At the r2SCAN+rVV10 level, Si(nPr)Cl3 adsorbed on α-cristobalite SiO2(101) with 4.9 single silanols per nm² (coverage 0.61 per nm², intact) shows an E_def(surface) of 0.08 eV, an energy cost of distorting the adsorbate from its free geometry to its adsorbed geometry of 0.01 eV, an E_int between the deformed adsorbate and surface of -0.71 eV and an E_c^nl contribution to E_ads of -0.36 eV.
At the r2SCAN+rVV10 level, clean p(2×2) Si(100) with tilted (buckled) surface dimers and adsorbed CF₃COOH (coverage 0.85 per nm², intact) (remark: at best metastable, as a reacted form is lower in r2SCAN+rVV10) shows an E_def(surface) of 0.33 eV, an energy cost of distorting the adsorbate from its free geometry to its adsorbed geometry of 3.23 eV, an E_int between the deformed adsorbate and surface of -5.60 eV and an E_c^nl contribution to E_ads of -0.26 eV.
According to r2SCAN+rVV10, benzene adsorbed on bare α-Al2O3(0001) (coverage 0.73 per nm², intact) has an E_def(surface) of 0.27 eV, an energy cost of distorting the adsorbate from its free geometry to its adsorbed geometry of 0.02 eV, an E_int between the deformed adsorbate and surface of -1.30 eV and an E_c^nl contribution to E_ads of -0.38 eV.